Calculated properties

4H-carborundum, Sc substitutional on Si (Sc_Si), 4H polytype, quasicubic silicon site, -1 charge state, defect density 1 × 10²⁰ cm⁻³, without phonon-electron scattering; PBEsol (partly with r2SCAN force constants) + T-matrix and Boltzmann transport (remark: the same calculation in r2SCAN missed its lab check on dopants that give free carriers; the defect's scattering is probably a little low; from a small supercell, whose images affect the defect strongly); lattice thermal conductivity perpendicular to the c axis at 300 K 211 W/mK; κ_L ∥ c at 300 K 180 W/mK